Simulation summary

HSE06 predicts that a complex of aluminum substituting for silicon and a silicon antisite on the nitrogen site (AlSi–SiN) in beta-Si3N4 (on N bonded to 3 Si at 1.74 Å on average, magnetization 0 μB per cell at charge 0 and 1 μB per cell at charge -1, not the lowest-energy form at charge 0) (remark: one charge is never the lowest (negative U); the pair isn't bound at some charges) has a transition level above valence band (0/-1) of 3.08 eV and a transition level below conduction band (0/-1) of 2.69 eV. HSE06 gives a complex of gallium substituting for magnesium and hydrogen at an interstitial site (Ga_Mg–H_i) in MgO (Fm-3m) (charge +1, spin 1/2, about C4v symmetry, nucleus: O with 1 H at 1.03 Å and 5 Mg at 1.93 to 2.18 Å, 1.03 Å from the atom with the most spin) (remark: this charge is never the stable one) a net p spin on the atom (in its PAW sphere) of 0.133 electrons. HSE06-D3//r2SCAN+rVV10 predicts that O3 adsorbed on GaN(10-10) with one OH on each top Ga and one H on each top N (adsorbed as the whole molecule, 1.01 per square nanometre) (remark: not checked against measurements) has an adsorption energy (negative if bound) of -0.27 eV. ωB97M-V//ωB97X-D3(BJ) predicts that SiHBr3 + SiH4 → SiH2Br2 + SiH3Br (gas-phase ligand exchange) (remark: not checked against measurements) has an activation enthalpy at 298 K (from separated reactants, singlet path) of 184.4 kJ/mol. TASK gives interstitial H near the a-HfO2/a-Al2O3 interface (amorphous HfO2 layer, 5.8 Å away from interface 1, bonded to 1 oxygen when the charge is +1 and to 3 hafnium when it is -1) (remark: one site in one model; shallow levels aren't counted; its depth differs with its charge) a stable charge with the Fermi level at the VBM of amorphous HfO2 of 1 e and a stable charge with the Fermi level at the CBM of amorphous HfO2 of -1 e. HSE06 on r2SCAN geometries gives F-43m AlP with [Sn_Al] = 1.5×10²¹ cm⁻³ (6.25% of Al sites) (periodic neutral impurities, r2SCAN lattice of the undoped host, spin-orbit coupling neglected) (remark: this method missed its lab check) a calculated change in the band gap on doping (between the host-like band edges) of -0.070 eV. HSE06 gives B on Al's site next to Ca on Al's site in wurtzite AlN (P63mc) (charge +1, spin 1, about C1 symmetry, nucleus: Al with 4 N at 1.86 to 1.91 Å, 4.52 Å from the atom with the most spin) (remark: the isotropic part lacks core polarization) a principal ²⁷Al hyperfine value (smallest in size) of -13.0 MHz, a principal ²⁷Al hyperfine value (middle in size) of -14.3 MHz and a principal ²⁷Al hyperfine value (largest in size) of -14.8 MHz. PBEsol on r2SCAN geometries predicts that vacancy-assisted vanadium migration in RuAl (Pm-3m) (replacing aluminum, with an aluminum-site vacancy as its partner) (remark: not checked against measurements; a lower, disordered structure isn't counted; a lower path may be missing; activation energies built on it missed their lab check) has a migration barrier (in all three dimensions) of 3.56 eV and a top of the highest hop in which the guest moves (above the lowest guest-vacancy pair) of 3.56 eV. rev-vdW-DF2 predicts that the reaction Ru(dmpd)* → Ru* + dmpd* on Ru(10-15) precovered with 13.3 O per nm² (1.35 nm² cell, dmpd: 2,4-dimethylpentadienyl) (remark: this method puts whole depositions too far uphill; the layer rearranges into a higher form than its reference, and a lower one may exist; the search may have missed a lower arrangement of the layer) has a reaction energy (each species adsorbed separately) of 0.98 eV. PBEsol on HSE06 geometries gives a complex of aluminum substituting for zirconium and nitrogen substituting for oxygen (AlZr–NO) in baddeleyite (ZrO2) (charge -1, spin 1/2, on the O site with 3 Zr at a mean 2.09 Å, about C1 symmetry, nucleus: Zr with 6 O at 2.04 to 2.29 Å and 1 N at 2.20 Å, 2.2 Å from the atom with the most spin) (remark: this charge is never the stable one; the isotropic part is numerically unsure by about 3 MHz; the isotropic part lacks core polarization) an isotropic ⁹¹Zr hyperfine coupling a of 14.5 MHz. binary-encounter-Bethe (BEB) theory on G0W0 levels//ωB97X-D3(BJ) gives gaseous SeBr(NH2) (name: amidobromoselenium) (remark: not checked against measurements) an electron-impact ionization rate coefficient (Maxwellian electrons, kT = 2 eV) of 5.4e-16 m³/s, an electron-impact ionization rate coefficient (Maxwellian electrons, kT = 3 eV) of 3.8e-15 m³/s, an electron-impact ionization rate coefficient (Maxwellian electrons, kT = 5 eV) of 2.1e-14 m³/s and an electron-impact ionization rate coefficient (Maxwellian electrons, kT = 10 eV) of 9.6e-14 m³/s. r2SCAN gives vanadium substituting for gallium in alpha-Ga2O3 a distance from the V atom to its nearest neighbour, O (charge +2) of 1.77 Å, a displacement of the V atom from the lattice site (charge +2) of 0.01 Å, a distance from the V atom to its nearest neighbour, O (charge +1) of 1.80 Å, a displacement of the V atom from the lattice site (charge +1) of 0.06 Å, a distance from the V atom to its nearest neighbour, O (charge 0) of 1.97 Å and a displacement of the V atom from the lattice site (charge 0) of 0.04 Å.